Calculated properties

Task: estimate the LDA result for TiSiC₂ (No. 8).
Answer: hole mass (harmonic mean over directions) 0.843 m_e

Task: estimate the GGA-PBEsol result for LaYSc₂O₆ (No. 123).
Answer: hole mass (harmonic mean over directions) 0.693 m_e

Q: What does r2SCAN+D3(BJ) give for ordered Mg₀.₅Zn₀.₅Cl₂ (No. 115) (-2% uniaxial deformation along [110]) (remark: doubtful)?
A: The hole mass (harmonic mean over directions) is 1.807 m_e.

Task: estimate the r²SCAN result for magnesium metagermanate (MgGeO₃) (No. 148) (fixed MgSiO₃ cell).
Answer: hole mass (harmonic mean over directions) 1.462 m_e

Q: What does rev-vdW-DF2 give for Ge₄SSe₂Te (No. 6)?
A: The hole mass (harmonic mean over directions) is 0.312 m_e.

Task: estimate the GGA-PBE result for ordered Mg₀.₂Zn₀.₈S (No. 119).
Answer: hole mass (harmonic mean over directions) 0.447 m_e

Q: What does r²SCAN give for LaYLu2O6 (R32) (at 8 GPa)?
A: The hole mass (harmonic mean over directions) is 0.968 m_e.

Task: estimate the GGA-PBE result for ordered In₀.₅Ga₁.₅O₃ (No. 8) (remark: doubtful).
Answer: hole mass (harmonic mean over directions) 1.523 m_e

Q: What does LDA give for Hf2GeSiO8 (C2/m)?
A: The hole mass (harmonic mean over directions) is 1.659 m_e.

Q: What does GGA-PBEsol give for La₃LiAu₂O₆ (No. 12) (remark: doubtful)?
A: The hole mass (harmonic mean over directions) is 1.681 m_e.

Q: What does vdW-DF-cx give for WMo3O12 (Pm)?
A: The hole mass (harmonic mean over directions) is 1.716 m_e.

Q: What does GGA-PBE give for Sn₄GeSi₇ (No. 6) (remark: doubtful: the gap is so narrow that the bands may be inverted)?
A: The hole mass (harmonic mean over directions) is 0.128 m_e.

Task: estimate the GFN1-xTB (tight binding) result for SnSi₅C₆ (No. 6) ((001)-plane biaxial strain: +0.75%).
Answer: hole mass (harmonic mean over directions) 0.890 m_e, energy relative to the unstrained cell 1.897 meV/atom and mean in-plane stress, positive in tension 3.446 GPa

Task: estimate the GGA-PBE result for InCu₇O₄ (No. 12) (+1% axial strain along [001] at fixed cross-section).
Answer: hole mass (harmonic mean over directions) 1.525 m_e, energy relative to the unstrained cell 0.414 meV/atom and uniaxial stress, positive in tension 0.909 GPa

Task: estimate the r²SCAN result for Cd₅ZnS₆ (No. 8).
Answer: hole mass (harmonic mean over directions) 0.362 m_e

Task: estimate the PBE+D3(BJ) result for SnGeSi₂O₈ (No. 5) (-1.6% uniaxial deformation along [100]).
Answer: hole mass (harmonic mean over directions) 2.808 m_e

Q: What does GGA-PBEsol give for BaSrHf₂O₆ (No. 225) (remark: doubtful)?
A: The hole mass (harmonic mean over directions) is 1.181 m_e.

Task: estimate the GGA-PBEsol result for NaFeHf₂O₆ (No. 38) (remark: not the ground state; doubtful).
Answer: hole mass (harmonic mean over directions) 1.915 m_e

Task: estimate the BLYP+D3 result for sinoite (disilicon dinitride oxide) (-2% uniaxial deformation along [100]) (remark: doubtful).
Answer: hole mass (harmonic mean over directions) 2.507 m_e

Task: estimate the GGA-PBE result for YScGaN₃ (No. 156) ((0001)-plane biaxial strain: +0.75%).
Answer: hole mass (harmonic mean over directions) 0.606 m_e, energy relative to the unstrained cell 1.601 meV/atom and mean in-plane stress, positive in tension 2.973 GPa

Q: What does r²SCAN give for a sheet of WMoO6?
A: The hole mass (harmonic mean over directions) is 1.167 m_e.

Task: estimate the GGA-PBEsol result for K₂AgBi (No. 63) (+0.75% uniaxial deformation along [100]).
Answer: hole mass (harmonic mean over directions) 1.286 m_e

Q: What does rSCAN give for Hf3Ti2O10 (I4/mmm) (on the lattice of Hf3Zr2O10) (remark: doubtful)?
A: The hole mass (harmonic mean over directions) is 0.661 m_e.

Q: What does AM05 give for La₂YLuO₆ (No. 156) (-0.5% uniaxial deformation along [0001])?
A: The hole mass (harmonic mean over directions) is 1.103 m_e.

Task: estimate the r²SCAN result for zinc silicon nitride (ZnSiN₂) (No. 156).
Answer: hole mass (harmonic mean over directions) 0.728 m_e

Q: What does GGA-PBE give for Zn2CdGa2GeO8 (Cm) (-0.5% uniaxial strain along [010]) (remark: doubtful)?
A: The hole mass (harmonic mean over directions) is 2.331 m_e.

Q: What does LDA (VWN) give for ordered Hf₀.₅Zr₀.₅O₂ (No. 166)?
A: The hole mass (harmonic mean over directions) is 0.704 m_e.

Task: estimate the GGA-PBEsol result for Li₂TaNbO₆ (No. 146).
Answer: hole mass (harmonic mean over directions) 1.843 m_e

Task: estimate the LDA result for GaAlN2 (P3m1).
Answer: hole mass (harmonic mean over directions) 0.628 m_e

Q: What does LDA give for Ga₂AlPAs₂ (No. 156) ((11-20)-plane biaxial strain: -0.75%)?
A: The hole mass (harmonic mean over directions) is 0.152 m_e, the energy relative to the unstrained cell is 1.299 meV/atom and the mean in-plane stress, positive in tension is -1.284 GPa.

Q: What does r²SCAN give for MgCdZnO3 (P3m1) (remark: doubtful)?
A: The hole mass (harmonic mean over directions) is 1.108 m_e.

Q: What does r²SCAN give for K2TaNbO6 (Pm) (remark: doubtful)?
A: The hole mass (harmonic mean over directions) is 1.524 m_e.